r²SCAN run on GaRh12B6 in Im-3, no. 204 finished: volume dependence of the magnetic moment, ∂ln m/∂ln V = 3.37, B = 236 GPa
r²SCAN run on FeCo3Sb12 in R-3 finished: volume dependence of the magnetic moment, ∂ln m/∂ln V = 3.02, B = 88.1 GPa
r²SCAN+U run on Fe3ZnSr4O12 in Im-3m, no. 229 finished: volume dependence of the magnetic moment, ∂ln m/∂ln V = 0.57, B = 146 GPa
r²SCAN run on Ni4MnZr in F-43m, no. 216 finished: volume dependence of the magnetic moment, ∂ln m/∂ln V = 0.50, B = 181 GPa
r²SCAN run on CoNbB2 in Pnma, no. 62 finished: volume dependence of the magnetic moment, ∂ln m/∂ln V = 2.06, B = 275 GPa
r²SCAN run on Ni2FeTi3 in P4/mmm, no. 123 finished: volume dependence of the magnetic moment, ∂ln m/∂ln V = 5.63, B = 153 GPa
r²SCAN run on Ni6AlSi in P4/mmm finished: volume dependence of the magnetic moment, ∂ln m/∂ln V = 1.23, B = 220 GPa
r²SCAN run on AlFe4Hf in F-43m, no. 216 finished: volume dependence of the magnetic moment, ∂ln m/∂ln V = 1.52, B = 137 GPa